1. Sr2GaVO6 (space group Fm-3m), neutral Ga-on-V antisite, 40-atom cell: LDA (remark: doubtful) total spin moment per cell 0.002 Bohr magnetons
2. SnGe (space group R-3m), (0001) surface, 21.2 Å film, hydrogen-capped: PW91 work function 4.5 eV